formula & space group & system & functional & remark & average electron effective mass [mₑ] & expt. \\
\hline
GaB3N2As2 & Pmm2 & - & DFT (LDA) & doubtful: the gap is so narrow that the bands may be inverted & 0.43 & - \\
diamond (C) & - & - & DFT-r2SCAN & - & 0.38 & electron mass 0.386 m_e (diamond, single crystal, conductivity, time-resolved cyclotron resonance) \\
zinc-blende GaAs & F-43m & (001)-plane biaxial strain: -3% & DFT-PBE & doubtful: the gap is so narrow that the bands may be inverted & 0.02 & unstrained GaAs (zincblende, F-43m): electron mass 0.07 m_e \\
GaTe & - & 2D sheet, +1.5% in-plane biaxial strain & DFT-r2SCAN & - & 0.28 & - \\